Calculations on CdBi2 (space group I4122) with r²SCAN yield a formation energy of 0.04 eV per atom. With r²SCAN+D3, we obtain for HgS₂Ta (space group R-3m) a formation energy of -0.87 eV per atom. With r²SCAN, we obtain for CuMg₄Ni₂O₈ (space group P-1) a formation energy of -2.03 eV per atom. With r²SCAN, we obtain for Li2Mn3O4 (space group R-3m) a formation energy of -1.90 eV per atom. With r²SCAN+rVV10, we obtain for In₂O₃ (space group Pbcn) a formation energy of -1.88 eV per atom. As measured, In2O3 (Ia-3) has a formation enthalpy of -925.27 kJ/mol (298 K). Calculations on O₄Rb₂W (space group Cmcm) with GGA-PBE yield a formation energy of -2.21 eV per atom. Calculations on H₆Mo₂Ti (space group Immm) with r²SCAN yield a formation energy of -0.14 eV per atom. With r²SCAN+rVV10, we obtain for Sc(OH)2Br (space group P21/c) a formation energy of -2.04 eV per atom. With r²SCAN, we obtain for LiMoO₆Os (space group P321) a formation energy of -1.74 eV per atom. With r²SCAN+rVV10, we obtain for AlILa (space group P-3m1) a formation energy of -1.13 eV per atom. With r²SCAN+rVV10, we obtain for RaBaBr4 (space group P21/m) a formation energy of -2.53 eV per atom. With r²SCAN+rVV10, we obtain for S₂Th (space group P6₃mc) a formation energy of -2.14 eV per atom. Experimentally, S2Th (Pnma) has a formation enthalpy of -626.3 kJ/mol (298 K). With r²SCAN+rVV10, we obtain for BiCl₆Cs (space group R-3m) a formation energy of -1.21 eV per atom. With r²SCAN+rVV10, we obtain for CoFe₂NiSe₈ (space group P-1) a formation energy of -0.33 eV per atom. With r²SCAN, we obtain for FeNa₂Se₂ (space group Ibam) a formation energy of -0.97 eV per atom. Calculations on CrCuO₄ (space group Cmcm) with r²SCAN+rVV10 yield a formation energy of -1.47 eV per atom.